Simulation summary

TaGe2 [#139], under 9 GPa
functional: DFT-PBEsol
remark: doubtful
average band velocity magnitude at E_F: 7.045 10⁵ m/s

AuAlAsCl [#156]
functional: rev-vdW-DF2
remark: doubtful
average band velocity magnitude at E_F: 4.194 10⁵ m/s

AgAuCuBi [#156], keeping the AgAuCuSn lattice
functional: DFT-PBEsol
remark: doubtful
average band velocity magnitude at E_F: 9.897 10⁵ m/s

tetra-auricupride (AuCu), biaxially strained by +1% in the (001) plane
functional: PBE+SOC
remark: doubtful
average band velocity magnitude at E_F: 9.173 10⁵ m/s

SbBN2 [#187], keeping the AlBN2 lattice
functional: rev-vdW-DF2
remark: doubtful
average band velocity magnitude at E_F: 3.241 10⁵ m/s

TaVP2 [#25]
functional: DFT-PBE
remark: doubtful
average band velocity magnitude at E_F: 2.669 10⁵ m/s

SrGaSi2 [#123], under 0.5 GPa
functional: DFT-PBE
remark: doubtful
average band velocity magnitude at E_F: 6.294 10⁵ m/s

L12-ordered Cu3Ag, biaxially strained by -1% in the (001) plane
functional: DFT-PBEsol
remark: doubtful
average band velocity magnitude at E_F: 8.519 10⁵ m/s